DFT results

Compound; Case; Theory; Remark; Result
α-cristobalite SiO2(101) with 4.9 single silanols per nm²; "Cl atom (in AlCl; bonded to Al) of the adsorbed product of the step O-H* + O-AlCl2* → (O)2AlCl* + HCl (earlier: AlCl3 monomer binds at O-H and loses Cl as HCl), coverage 0.61 per nm²"; r2SCAN ΔSCF on r2SCAN+rVV10 geometries; "not checked against measurements; the product may have lower forms"; "Cl 2p3/2 binding energy shift relative to Cl bonded to Al in gas-phase AlCl3 -1.49 eV; Cl 2p3/2 CLS in the initial-state approximation, relative to Cl bonded to Al in isolated AlCl3 molecules -1.00 eV; Cl 2p3/2 core-level shift minus its initial-state part, relative to Cl bonded to Al in gas-phase AlCl3 -0.49 eV"
bare rutile TiO2(110); "Cl atom (in ClMoO2; bonded to Mo) of reacted MoO2Cl2 (split into ClMoO2 (on O and Ti) and Cl (on Ti)), coverage 0.87 per nm²"; r2SCAN ΔSCF on r2SCAN+rVV10 geometries; "not checked against measurements; other products may be lower"; "Cl 2p3/2 binding energy shift relative to Cl bonded to Mo in gas-phase MoO2Cl2 -1.11 eV; Cl 2p3/2 CLS in the initial-state approximation, relative to Cl bonded to Mo in isolated MoO2Cl2 molecules 0.21 eV; Cl 2p3/2 core-level shift minus its initial-state part, relative to Cl bonded to Mo in gas-phase MoO2Cl2 -1.32 eV"
hydroxylated monoclinic HfO2(-111) surface (2.3 terminal OH/nm², 2.3 bridging OH/nm²); "Cl atom (in CH3Cl2Si; bonded to Si; accepting an H bond from O) of reacted SiMeCl3 (split into CH3Cl2Si (on Hf and O) and Cl (on Hf)), adsorbed at an areal density of 0.76/nm²"; HSE06 ΔSCF on r2SCAN+rVV10 geometries; "not checked against measurements; other products may be lower"; core-level Cl 2p3/2 binding-energy shift (relative to Cl bonded to Si in gaseous SiMeCl3) -1.09 eV